| Formula | Case | Functional | Remark | Mean I-Cu ICOHP for added I bonded to 4 Cu [eV] | Mean I-Cu bond order (ICOBI) for added I bonded to 4 Cu |
|---|---|---|---|---|---|
| I-covered Cu(100) at a coverage of 11.8 I atoms/nm², starting from the clean surface | 1.01 nm^2 surface supercell | r2SCAN+rVV10 | a rebuilt layer, which a real surface needn't reach; from a provisional projection | -1.03 | 0.17 |